Calculated properties

* O vacancy with added NH near the a-HfO2/a-In2O3 interface, depth in a-HfO2 = 0.0 Å, relative to interface 1: TASK (remark: one site in one model; the glass itself may hold the carrier; the passivant doesn't stay bonded at the defect; the defect moves or rebonds away from this site; includes a wider rearrangement of the stack; the same calculation in HSE06 missed its lab check) (+3/0) charge transition level above the a-In2O3 VBM 0.84 eV